We ran HSE06 hybrid DFT on the (100) face of La2Zn2In (#127) (14.4 Å film) and found that its calculated bandgap energy is 0.00 eV.
We ran PBEsol+DMFT on the (110) face of Ti2MoMn3 (#123) (4.2 Å film) and found that its largest lasting magnetic moment of any d shell in the paramagnetic regime is 1.474 μ_B, its largest equal-time local magnetic moment of any d shell is 2.430 μ_B and its QP mass enhancement is 2.036.
When Rh substituting for Ir (next to 6 Al, 4 Ir, 2 Ru and 2 Ti) in Ti2Ru3Ir3Al4 (Imm2) (1 in 6) is calculated with OFR2, the electronic density of states near the Fermi level (within about 0.4 eV) is 0.276 states/eV per atom.
When the (11-20) face of Ti4AuAsN2 (#187) (7.7 Å film) is calculated with SevenNet-l3i5 (machine-learned potential), the surface energy is 1.43 J m⁻².
We ran HSE06 hybrid DFT on the neutral helium interstitial in LaRu2In2B (#123) (24-atom cell) and found that its electronic density of states near the Fermi level (within about 0.4 eV) is 0.289 states/eV per atom.
When the (001) face of AgAuTe (#12) (11.1 Å film) is calculated with HSE06 hybrid DFT (remark: doubtful: it includes the strain energy of another functional's geometry), the surface energy is 0.21 J m⁻².
When a neutral vacant gallium site (site 3 of 3) in Mg6InGa5 (#12) (24-atom cell, from the pure elements) is calculated with DFT-LDA (remark: doubtful: it includes the strain energy of another functional's geometry), the E_form is 0.71 eV.
When substitutional cobalt on the platinum site in PtIn2 (#225) (1 in 8) is calculated with TM, the electronic density of states near the Fermi level (within about 0.4 eV) is 0.451 states/eV per atom.
We ran PET-MAD-S 1.6 (machine-learned potential) on PbPo (#225) and found that its E_f is -0.28 eV per atom.
When V2W3N5 (#187) is calculated with HSE06 hybrid DFT, the electronic density of states near the Fermi level (within about 0.4 eV) is 0.318 states/eV per atom.
When substitutional potassium on the titanium site in C54-TiSi2 (25% K) is calculated with DFT (PBEsol), the electronic density of states near the Fermi level (within about 0.4 eV) is 0.486 states/eV per atom.
When substitutional chlorine on the oxygen site (3-fold site) in BaV3O8 (#148) (1 in 24) is calculated with r2SCAN meta-GGA, the electronic density of states near the Fermi level (within about 0.4 eV) is 0.168 states/eV per atom, the spin polarization near EF is 96.86 %, the M_tot per cell is 4 μ_B and the maximum site-projected spin moment is 1.428 μ_B.
We ran r2SCAN+SOC on the (100) face of SrAuCuGe2 (#119) (4.3 Å film) and found that its work function φ is 3.61 eV.
When a neutral vacant scandium site in ScNi2Zn (#123) (32-atom cell, from the pure elements) is calculated with OFR2 (remark: doubtful: it includes the strain energy of another functional's geometry), the E_form is 3.40 eV.
We ran HSE06 hybrid DFT on the (100) face of K5AuI4 (#139) (9.8 Å film) and found that its ionization potential is 5.23 eV.
When ScVO4 (#13) is calculated with HSE06 hybrid DFT, the cell length a is 4.735 Å, the length of lattice vector b is 5.281 Å and the c lattice constant is 4.929 Å.
We ran r2SCAN meta-GGA on Be substituting for Zn in ZnTe (P6422) (1 in 12) and found that its ΔE_sub is 0.50 eV.
We ran HSE06 hybrid DFT on Cd3Zn3S4Se2 (C2) and found that its calculated smallest direct gap is 2.246 eV.
When Co2NiCuAl4 (#25) is calculated with r2SCAN meta-GGA, the electronic density of states near the Fermi level (within about 0.4 eV) is 0.382 states/eV per atom.
When a 2D sheet of GeBi2S4 (#166) (2 layers) is calculated with rVV10, the ionization potential is 6.09 eV.
When ordered Cd0.2Hg0.6Zn0.2Te (#160) is calculated with PBEsol+D3(BJ) (remark: doubtful: it includes the strain energy of another functional's geometry), the E_f is -0.12 eV per atom.
We ran DFT-LDA on a (100)-oriented film of BeZn2Te3 (about 8 Å thick ({110} on the underlying cubic axes), with S for the outermost Te) and found that its conduction band minimum below the vacuum level is 4.37 eV.
When Ag2SbS3 (#44) is calculated with DFT-LDA (remark: doubtful: the cell's symmetry or starting geometry may have kept it from a lower structure), the electronic density of states near the Fermi level (within about 0.2 eV) is 0.263 states/eV per atom.
We ran DFT (PBEsol) on the (11-20) face of Sc2Au4ZnGa (#166) (9.2 Å film) and found that its electronic density of states near the Fermi level (within about 0.2 eV) is 0.611 states/eV per atom.
When substitutional nickel on the zinc site in LaPt2Zn3 (#191) (1 in 18) is calculated with HISS, the electronic density of states near the Fermi level (within about 0.4 eV) is 0.334 states/eV per atom.
When a neutral S vacancy (3-fold site) in a sheet of Sb2STe2 (40-atom cell) is calculated with TASK (remark: doubtful: the cells may differ in a second way, such as a distortion that only some of them made, so their differences needn't come from the stated change), the ionization potential is 5.36 eV.
When TaNi6Cu5 (#10) is calculated with SevenNet-l3i5 (machine-learned potential), the E_f is -0.10 eV per atom.
We ran r2SCAN meta-GGA on substitutional nitrogen on the oxygen site in MgSeO4 (#82) (1 in 16) and found that its M_tot per cell is 1 μ_B and its maximum site-projected spin moment is 0.636 μ_B.
We ran PET-OMat-S (machine-learned potential) on a neutral vacant scandium site in Mg3Sc3Rh2 (#189) (24-atom cell, from the pure elements) and found that its E_form is 2.66 eV.
When a neutral K vacancy in K2FeC4O4 (Fddd) (44-atom cell) is calculated with r2SCAN meta-GGA, the M_tot per cell is 1 μ_B and the maximum site-projected spin moment is 0.473 μ_B.
We ran r2SCAN meta-GGA on the (010) face of HfTi2N2 (#71) (6.1 Å film) and found that its electronic density of states near the Fermi level (within about 0.2 eV) is 0.459 states/eV per atom.
We ran r2SCAN+D3(BJ)-ATM on a neutral vacant titanium site (site 1 of 3) in Ti3Cu4In (#123) (32-atom cell, from the pure elements) and found that its E_form is 2.41 eV.